{"compound": "4H-SiC", "space_group": "P6_3mc", "system": "S–N defect pair (S_C–N_i), 4H polytype, charge 0, spin 1/2, on the hexagonal site of C, about C1 symmetry, nucleus: Si with 4 C at 1.88 to 1.89 Å and 1 Si at 2.63 Å, 2.63 Å from the atom with the most spin", "method": "DD-PBE0 on HSE06 geometries", "remark": "this charge is never the stable one; the isotropic part lacks core polarization", "²⁹Si isotropic hyperfine coupling constant [MHz]": 4.62, "anisotropic HF interaction constant b for ²⁹Si (defined by A∥ = a + 2b) [MHz]": -2.38}